Computed values

Task: estimate the HSE result for Ni$_{2}$PdIn$_{2}$ (P3m1, No. 156).
Answer: lowest q = 0 optical phonon frequency ν$_{opt}$ (minus sign if imaginary) 64.29 cm^-1

Q: What does MACE-MPA-0 (machine-learned potential) give for W$_{2}$CoPtSi$_{2}$ (R$\bar{3}$m, No. 166) (remark: doubtful: it relaxed to a cell whose proportions differ from the given one's by over 8%)?
A: The lowest q = 0 optical phonon frequency ν$_{opt}$ (minus sign if imaginary) is -36.56 cm^-1.